DFT results

Q: What does r2SCAN give for As on Hf's site in HfZrO4 [P-1] (an ordered alloy)?
A: The As–O nearest-neighbour bond length for charge +1 is 1.81 Å, the off-centre displacement of the As atom at charge +1 is 0.27 Å, the As–O nearest-neighbour bond length for charge -1 is 1.84 Å and the off-centre displacement of the As atom at charge -1 is 0.36 Å.

Task: estimate the r2SCAN result for a substitutional As impurity at the Al site in alpha-aluminum oxide.
Answer: As–O nearest-neighbour bond length for charge +2 1.80 Å, off-centre displacement of the As atom at charge +2 0.06 Å, As–O nearest-neighbour bond length for charge -1 1.97 Å, off-centre displacement of the As atom at charge -1 0.61 Å, As–O nearest-neighbour bond length for charge -2 1.99 Å and off-centre displacement of the As atom at charge -2 0.83 Å

Task: estimate the HSE06 result for an As interstitial in m-zirconium dioxide.
Answer: As–O nearest-neighbour bond length for charge +5 1.75 Å, As–O nearest-neighbour bond length for charge +3 1.73 Å, As–O nearest-neighbour bond length for charge +1 2.06 Å, As–O nearest-neighbour bond length for charge -1 1.89 Å and As–Zr nearest-neighbour bond length for charge -3 2.51 Å

Task: estimate the DD-RSH-CAM result for As on Ti's site in tetragonal BaTiO3 [P4mm] (remark: the perfect host is probably unstable at 0 K).
Answer: As–O nearest-neighbour bond length for charge +1 1.74 Å, off-centre displacement of the As atom at charge +1 0.13 Å, As–O nearest-neighbour bond length for charge -1 1.79 Å and off-centre displacement of the As atom at charge -1 0.30 Å

Q: What does DD-RSH-CAM give for As on O's site in bixbyite In2O3 [Ia-3]?
A: The As–O nearest-neighbour bond length for charge +5 is 1.71 Å, the off-centre displacement of the As atom at charge +5 is 1.68 Å, the As–O nearest-neighbour bond length for charge +3 is 1.78 Å, the off-centre displacement of the As atom at charge +3 is 1.76 Å, the As–O nearest-neighbour bond length for charge +1 is 1.83 Å and the off-centre displacement of the As atom at charge +1 is 0.98 Å.